formula, space group, case, observed, method, electron affinity [eV]
Sb2Te3, P-3m1, "sheet, 3 layers", -, SCAN+rVV10, 4.38
F2HTl, -, "thin (100)-oriented layer, film thickness ~9 Å, plane indexed on the ordered lattice, Br replacing the outermost F atoms", -, LDA, 4.95
CdTe(100), No. 61, 7.8 Å thick, "CdTe (zinc blende, F-43m): electron affinity 4.3 eV", HSE06, 4.14
InGaAl3Sb5, R3m, "(11-20) surface, 4.4 Å film", -, r²SCAN, 3.63
Ga2GeSe, I-42d, "(110) surface, 10.1 Å film", -, optB86b-vdW, 4.17
InP(100), No. 136, 17.9 Å thick, "InP (F-43m): electron affinity 4.3 eV ((100) face, cleaned and annealed surface, UV photoemission)", HSE06, 3.97
cubic CsK2Sb(110), -, 12.1 Å thick, CsK2Sb (Fm-3m): electron affinity 1.1 eV, HSEsol, 1.86
BeCdSe2(010), No. 26, 13.9 Å thick, -, r²SCAN, 3.47